Compound & Symmetry & Method & Result \\
\hline
Pd2Pt8In & C2/m & r2SCAN meta-GGA & states at the Fermi level per eV per atom of its element (Pd 4d) 1.24; states at the Fermi level per eV per atom of its element (Pt 5d) 1.28; states at the Fermi level per eV per atom of its element (In 5s) 0.055; states at the Fermi level per eV per atom of its element (In 5p) 0.12 \\
BiFe6O2(PO4)6 & Pm & r²SCAN+U & states at the Fermi level per eV per atom of its element (Bi 6s) 0.005; states at the Fermi level per eV per atom of its element (Bi 6p) 0.010; states at the Fermi level per eV per atom of its element (Fe 3d) 0.13; states at the Fermi level per eV per atom of its element (P 3p) 0.004; states at the Fermi level per eV per atom of its element (O 2p) 0.21 \\
La6Rh2C & P21/c & r2SCAN meta-GGA & states at the Fermi level per eV per atom of its element (La 5d) 1.06; states at the Fermi level per eV per atom of its element (La 4f) 0.091; states at the Fermi level per eV per atom of its element (Rh 4d) 0.34; states at the Fermi level per eV per atom of its element (C 2p) 0.27 \\
TiV5Pd2 & P-4m2 & r2SCAN meta-GGA & states at the Fermi level per eV per atom of its element (Ti 3d) 0.76; states at the Fermi level per eV per atom of its element (V 3d) 1.12; states at the Fermi level per eV per atom of its element (Pd 4d) 0.33 \\
Sr2IrAu3Ge4 & P-4m2 & r2SCAN meta-GGA & states at the Fermi level per eV per atom of its element (Sr 4d) 0.37; states at the Fermi level per eV per atom of its element (Ir 5d) 1.21; states at the Fermi level per eV per atom of its element (Au 5d) 0.13; states at the Fermi level per eV per atom of its element (Ge 4s) 0.073; states at the Fermi level per eV per atom of its element (Ge 4p) 0.43 \\
Cu2Ag7 & I4/mmm & r2SCAN meta-GGA & states at the Fermi level per eV per atom of its element (Cu 3d) 0.079; states at the Fermi level per eV per atom of its element (Ag 4d) 0.040 \\
Sr2CuFeO6 & P4/mmm & r²SCAN+U & states at the Fermi level per eV per atom of its element (Sr 4d) 0.023; states at the Fermi level per eV per atom of its element (Cu 3d) 0.22; states at the Fermi level per eV per atom of its element (Fe 3d) 0.089; states at the Fermi level per eV per atom of its element (O 2p) 0.58 \\
Ca2Ag6Al3 & R-3c & r2SCAN meta-GGA & states at the Fermi level per eV per atom of its element (Ca 3d) 0.40; states at the Fermi level per eV per atom of its element (Ag 4d) 0.045; states at the Fermi level per eV per atom of its element (Al 3p) 0.61 \\
Pt2ZnIn & P4/mmm & r2SCAN meta-GGA & states at the Fermi level per eV per atom of its element (Pt 5d) 0.31; states at the Fermi level per eV per atom of its element (Zn 3d) 0.008; states at the Fermi level per eV per atom of its element (In 5s) 0.046; states at the Fermi level per eV per atom of its element (In 5p) 0.31 \\
CuAgZn6 & Pmm2 & r2SCAN meta-GGA & states at the Fermi level per eV per atom of its element (Cu 3d) 0.062; states at the Fermi level per eV per atom of its element (Ag 4d) 0.035; states at the Fermi level per eV per atom of its element (Zn 3d) 0.005 \\
Sr3Ir2As4 & C2/m & r2SCAN meta-GGA & states at the Fermi level per eV per atom of its element (Sr 4d) 0.20; states at the Fermi level per eV per atom of its element (Ir 5d) 0.55; states at the Fermi level per eV per atom of its element (As 4s) 0.018; states at the Fermi level per eV per atom of its element (As 4p) 0.37 \\
Sr2AgGe3 & Fmmm & r2SCAN meta-GGA & states at the Fermi level per eV per atom of its element (Sr 4d) 0.17; states at the Fermi level per eV per atom of its element (Ag 4d) 0.013; states at the Fermi level per eV per atom of its element (Ge 4s) 0.004; states at the Fermi level per eV per atom of its element (Ge 4p) 0.13 \\
MgCoNiAl & F-43m & r2SCAN meta-GGA & states at the Fermi level per eV per atom of its element (Co 3d) 0.37; states at the Fermi level per eV per atom of its element (Ni 3d) 0.27; states at the Fermi level per eV per atom of its element (Al 3p) 0.26 \\
MnAl5 & P6322 & r2SCAN meta-GGA & states at the Fermi level per eV per atom of its element (Mn 3d) 0.85; states at the Fermi level per eV per atom of its element (Al 3p) 0.19 \\
stannite-type CZTSe & - & r2SCAN meta-GGA & states at the Fermi level per eV per atom of its element (Cu 3d) 0.007; states at the Fermi level per eV per atom of its element (Zn 3d) 0.00; states at the Fermi level per eV per atom of its element (Sn 5s) 0.00; states at the Fermi level per eV per atom of its element (Sn 5p) 0.00; states at the Fermi level per eV per atom of its element (Se 4p) 0.004 \\
La2Au4AlSi3 & P-4m2 & r2SCAN meta-GGA & states at the Fermi level per eV per atom of its element (La 5d) 0.47; states at the Fermi level per eV per atom of its element (La 4f) 0.096; states at the Fermi level per eV per atom of its element (Au 5d) 0.092; states at the Fermi level per eV per atom of its element (Al 3p) 0.24; states at the Fermi level per eV per atom of its element (Si 3p) 0.29 \\
La5Si2Te & I4/mcm & r2SCAN meta-GGA & states at the Fermi level per eV per atom of its element (La 5d) 0.81; states at the Fermi level per eV per atom of its element (La 4f) 0.074; states at the Fermi level per eV per atom of its element (Si 3p) 0.16; states at the Fermi level per eV per atom of its element (Te 5s) 0.019; states at the Fermi level per eV per atom of its element (Te 5p) 0.059 \\
Ba4Pd & I4/mmm & r²SCAN+rVV10 & states at the Fermi level per eV per atom of its element (Ba 5d) 0.60; states at the Fermi level per eV per atom of its element (Pd 4d) 0.022 \\
La3AgAl2 & P4/mmm & r2SCAN meta-GGA & states at the Fermi level per eV per atom of its element (La 5d) 0.67; states at the Fermi level per eV per atom of its element (La 4f) 0.081; states at the Fermi level per eV per atom of its element (Ag 4d) 0.044; states at the Fermi level per eV per atom of its element (Al 3p) 0.32 \\
Ba2Pt6CuSi & R-3m & r2SCAN meta-GGA & states at the Fermi level per eV per atom of its element (Ba 5d) 0.13; states at the Fermi level per eV per atom of its element (Pt 5d) 0.34; states at the Fermi level per eV per atom of its element (Cu 3d) 0.22; states at the Fermi level per eV per atom of its element (Si 3p) 0.26 \\
ScPtAlSi & Cmc21 & r2SCAN meta-GGA & states at the Fermi level per eV per atom of its element (Sc 3d) 0.49; states at the Fermi level per eV per atom of its element (Pt 5d) 0.10; states at the Fermi level per eV per atom of its element (Al 3p) 0.13; states at the Fermi level per eV per atom of its element (Si 3p) 0.13 \\
ScZr3 & Pmm2 & r2SCAN meta-GGA & states at the Fermi level per eV per atom of its element (Sc 3d) 0.46; states at the Fermi level per eV per atom of its element (Zr 4d) 0.69 \\
ScSbSe & P4/nmm & r2SCAN meta-GGA & states at the Fermi level per eV per atom of its element (Sc 3d) 0.80; states at the Fermi level per eV per atom of its element (Sb 5s) 0.033; states at the Fermi level per eV per atom of its element (Sb 5p) 0.26; states at the Fermi level per eV per atom of its element (Se 4p) 0.059 \\
Ca10Ge6F & I-42m & r2SCAN meta-GGA & states at the Fermi level per eV per atom of its element (Ca 3d) 0.46; states at the Fermi level per eV per atom of its element (Ge 4s) 0.003; states at the Fermi level per eV per atom of its element (Ge 4p) 1.16; states at the Fermi level per eV per atom of its element (F 2p) 0.012 \\
Y2Ag5Zn5 & Pmmm & r2SCAN meta-GGA & states at the Fermi level per eV per atom of its element (Y 4d) 1.24; states at the Fermi level per eV per atom of its element (Ag 4d) 0.049; states at the Fermi level per eV per atom of its element (Zn 3d) 0.007 \\
Ca6CuIn5 & Cmmm & r2SCAN meta-GGA & states at the Fermi level per eV per atom of its element (Ca 3d) 0.40; states at the Fermi level per eV per atom of its element (Cu 3d) 0.076; states at the Fermi level per eV per atom of its element (In 5s) 0.050; states at the Fermi level per eV per atom of its element (In 5p) 0.59 \\
ZrRh4Zn3 & P4/mmm & r2SCAN meta-GGA & states at the Fermi level per eV per atom of its element (Zr 4d) 0.27; states at the Fermi level per eV per atom of its element (Rh 4d) 0.43; states at the Fermi level per eV per atom of its element (Zn 3d) 0.011 \\
Au13Ge2 & P-1 & r2SCAN meta-GGA & states at the Fermi level per eV per atom of its element (Au 5d) 0.079; states at the Fermi level per eV per atom of its element (Ge 4s) 0.054; states at the Fermi level per eV per atom of its element (Ge 4p) 0.42 \\
La2Pd5Zn12 & R-3m & r2SCAN meta-GGA & states at the Fermi level per eV per atom of its element (La 5d) 1.30; states at the Fermi level per eV per atom of its element (La 4f) 0.12; states at the Fermi level per eV per atom of its element (Pd 4d) 0.28; states at the Fermi level per eV per atom of its element (Zn 3d) 0.011 \\
Sr2MgPt4Sb3 & P-4m2 & r2SCAN meta-GGA & states at the Fermi level per eV per atom of its element (Sr 4d) 0.37; states at the Fermi level per eV per atom of its element (Pt 5d) 0.31; states at the Fermi level per eV per atom of its element (Sb 5s) 0.045; states at the Fermi level per eV per atom of its element (Sb 5p) 0.41 \\
Ba5AgIn4 & P4/mmm & r2SCAN meta-GGA & states at the Fermi level per eV per atom of its element (Ba 5d) 0.57; states at the Fermi level per eV per atom of its element (Ag 4d) 0.018; states at the Fermi level per eV per atom of its element (In 5s) 0.041; states at the Fermi level per eV per atom of its element (In 5p) 0.71 \\
LaRh2GeSb & P4/nmm & r2SCAN meta-GGA & states at the Fermi level per eV per atom of its element (Sb 5p) 0.38 \\